Task: estimate the r2SCAN+rVV10 result for a shorted capacitor of tetragonal (P4mm) PbTiO3 (001) between RuO2-ended SrRuO3(001) electrodes (17 cation planes thick, ending in PbO, cubic perovskite SrRuO3 strained to fit the film, abrupt single-domain model, with Ca in place of all the outermost cations at its top interface, polarized away from the top interface, planes counted from the interface that the polarization points away from) (remark: not checked against measurements).
Answer: cation ⟨q_Bader⟩ in cation layer 13 1.44 e, cation ⟨q_Bader⟩ in cation layer 14 2.31 e, cation ⟨q_Bader⟩ in cation layer 15 1.43 e, cation ⟨q_Bader⟩ in cation layer 16 2.30 e and cation ⟨q_Bader⟩ in cation layer 17 1.44 e

Task: estimate the r2SCAN+rVV10 result for tetragonal (P4mm) PbTiO3(001) sandwiched between short-circuited Au(001) electrodes (PbO-terminated, 17 cation planes thick, fcc Au electrodes lattice-matched to the film, sharp monodomain model, cation planes numbered from the interface P points away from) (remark: not checked against measurements; the electrode is strained by up to 5.7%).
Answer: cation ⟨q_Bader⟩ in cation layer 13 1.43 e, cation ⟨q_Bader⟩ in cation layer 14 2.32 e, cation ⟨q_Bader⟩ in cation layer 15 1.43 e, cation ⟨q_Bader⟩ in cation layer 16 2.31 e and cation ⟨q_Bader⟩ in cation layer 17 1.24 e

Task: estimate the r2SCAN+rVV10 result for a shorted capacitor of tetragonal (P4mm) PbTiO3 (001) on SrO-ended SrRuO3(001) and under Ir(001) (17 cation planes thick, ending in TiO2, cubic perovskite SrRuO3 and fcc Ir strained to fit the film, abrupt single-domain model, polarized away from the top interface, planes counted from the interface that the polarization points away from) (remark: not checked against measurements).
Answer: cation ⟨q_Bader⟩ in cation layer 13 2.29 e, cation ⟨q_Bader⟩ in cation layer 14 1.43 e, cation ⟨q_Bader⟩ in cation layer 15 2.28 e, cation ⟨q_Bader⟩ in cation layer 16 1.42 e and cation ⟨q_Bader⟩ in cation layer 17 2.26 e